Simulation summary

[r2SCAN+rVV10] unfunctionalized (0001) face of hexagonal La₂O₃, surface O atom (bonded to 4 La; 1.1 Å below the adsorbate-free surface's top heavy atom) beside reacted SiH2I2 (split into H2ISi (on La and O) and I (on La)), adsorbed at a surface density of 0.83 × 10¹⁴ per cm² (remark: other products may be lower): distance from O to its nearest bonded La neighbour = 2.35 Å, longest O–La bond length = 2.42 Å